Calculated properties

At the r2SCAN + SOC level, CuNiCoSe$_{4}$ (space group Imma) shows an orbital contribution to the Ni magnetic moment with spins oriented along the c axis of 0.024 μ_B and a m$_{L}$(Ni) with spins along the a direction of 0.018 μ_B.
According to r2SCAN + SOC, RhPdPt$_{2}$ (space group P4/mmm) has an orbital contribution to the Rh magnetic moment with spins oriented along the c axis of 0.056 μ_B, an orbital contribution to the Pd magnetic moment with spins oriented along the c axis of 0.029 μ_B, an orbital contribution to the Pt magnetic moment with spins oriented along the c axis of 0.085 μ_B, a Rh orbital moment for magnetization along [110] of 0.040 μ_B, a Pd orbital moment for magnetization along [110] of 0.003 μ_B and a Pt orbital moment for magnetization along [110] of 0.101 μ_B.
According to r2SCAN + SOC, CrMnFe$_{2}$N (space group P4/mmm) has a m$_{L}$(Fe) with spins along the a direction of 0.059 μ_B.
At the r2SCAN + SOC level, MnTi$_{2}$Te$_{6}$ (space group C2/m) shows an orbital moment μ$_{L}$ of Mn for spins parallel to [−0.37 0 1] of 0.062 μ_B and an orbital moment μ$_{L}$ of Ti for spins parallel to [−0.37 0 1] of 0.006 μ_B.
According to r2SCAN + SOC, TiCoZn2 (space group Pmmn) has an orbital magnetic moment of titanium with spins along the b axis of -0.018 μ_B, an orbital contribution to the Ti magnetic moment with spins oriented along the c axis of -0.007 μ_B and an orbital contribution to the Co magnetic moment with spins oriented along the c axis of 0.058 μ_B.
At the r2SCAN + SOC level, Nb$_{3}$V (space group Cmcm) shows an orbital moment μ$_{L}$ of V for spins parallel to [0 −0.77 1] of -0.046 μ_B and an orbital moment μ$_{L}$ of V for spins parallel to [0 0.16 1] of -0.048 μ_B.
According to r2SCAN + SOC, SrMn(AsO$_{4}$)$_{2}$ (space group C2/m) has an orbital moment μ$_{L}$ of Mn for spins parallel to [−0.67 0.15 1] of -0.016 μ_B and an orbital moment μ$_{L}$ of Mn for spins parallel to [1 −0.47 0.85] of -0.016 μ_B.
According to r2SCAN + SOC, Sr$_{2}$Co$_{2}$GaC (space group Immm) has a Co orbital moment for magnetization along [140] of 0.058 μ_B.
At the r2SCAN + SOC level, Ni15RhGe4 (space group P4/mmm) shows an orbital contribution to the Rh magnetic moment with spins oriented along the c axis of 0.069 μ_B and a m$_{L}$(Rh) with spins along the a direction of 0.091 μ_B.
At the r2SCAN + SOC level, MnCu$_{4}$Ga (space group Cmmm) shows an orbital magnetic moment of manganese with spins along the b axis of 0.014 μ_B and an orbital contribution to the Mn magnetic moment with spins oriented along the c axis of 0.010 μ_B.
According to r2SCAN + SOC, Y$_{2}$MgCo$_{2}$ (space group Immm) has an orbital moment μ$_{L}$ of Co for spins parallel to [1 −0.46 0] of 0.065 μ_B and an orbital moment μ$_{L}$ of Co for spins parallel to [0.82 1 0] of 0.069 μ_B.
According to r2SCAN + SOC, Ni$_{2}$FeGe (space group P4/mmm) has an orbital contribution to the Fe magnetic moment with spins oriented along the c axis of 0.059 μ_B and a m$_{L}$(Fe) with spins along the a direction of 0.032 μ_B.
According to r2SCAN + SOC, RbMnP (space group P4/nmm) has an orbital contribution to the Mn magnetic moment with spins oriented along the c axis of 0.007 μ_B and a m$_{L}$(Mn) with spins along the a direction of 0.006 μ_B.
At the r2SCAN + SOC level, Fe$_{2}$Pd$_{2}$Pt (space group Immm) shows a m$_{L}$(Fe) with spins along the a direction of 0.061 μ_B, a m$_{L}$(Pd) with spins along the a direction of 0.027 μ_B, an orbital magnetic moment of iron with spins along the b axis of 0.068 μ_B, an orbital magnetic moment of palladium with spins along the b axis of 0.021 μ_B and an orbital magnetic moment of platinum with spins along the b axis of 0.105 μ_B.
According to r2SCAN + SOC, Nb$_{2}$VFe (space group P4/mmm) has an orbital contribution to the V magnetic moment with spins oriented along the c axis of -0.028 μ_B and a m$_{L}$(Fe) with spins along the a direction of 0.039 μ_B.
At the r2SCAN + SOC level, Ti6FeCo5 (space group Cmmm) shows an orbital magnetic moment of iron with spins along the b axis of 0.021 μ_B and a m$_{L}$(Fe) with spins along the a direction of 0.021 μ_B.
At the r2SCAN + SOC level, Co$_{3}$S$_{8}$ (space group R-3) shows an orbital contribution to the Co magnetic moment with spins oriented along the c axis of 0.017 μ_B.
According to r2SCAN + SOC, CrMnCoGa (space group Imm2) has an orbital magnetic moment of chromium with spins along the b axis of -0.009 μ_B, an orbital magnetic moment of manganese with spins along the b axis of 0.010 μ_B, a m$_{L}$(Cr) with spins along the a direction of -0.010 μ_B and a m$_{L}$(Mn) with spins along the a direction of 0.012 μ_B.
At the r2SCAN + SOC level, CrAg$_{3}$Au$_{12}$ (space group P4/mmm) shows an orbital contribution to the Cr magnetic moment with spins oriented along the c axis of -0.029 μ_B and a m$_{L}$(Cr) with spins along the a direction of -0.029 μ_B.
According to r2SCAN + SOC, CrPd$_{3}$ (space group I4/mmm) has an orbital contribution to the Cr magnetic moment with spins oriented along the c axis of 0.010 μ_B and a Cr orbital moment for magnetization along [110] of 0.022 μ_B.
According to r2SCAN + SOC, Ag$_{3}$Mn$_{3}$TiS$_{8}$ (space group R-3m) has an orbital contribution to the Mn magnetic moment with spins oriented along the c axis of 0.002 μ_B and a m$_{L}$(Mn) with spins along the a direction of 0.001 μ_B.
According to r2SCAN + SOC, CuMnPdO$_{4}$ (space group Imma) has an orbital contribution to the Mn magnetic moment with spins oriented along the c axis of -0.018 μ_B.
At the r2SCAN + SOC level, NbCo (space group Pnma) shows an orbital magnetic moment of niobium with spins along the b axis of 0.009 μ_B.
At the r2SCAN + SOC level, ZrFe$_{2}$SiP (space group I4mm) shows an orbital contribution to the Fe magnetic moment with spins oriented along the c axis of 0.022 μ_B and a m$_{L}$(Fe) with spins along the a direction of 0.026 μ_B.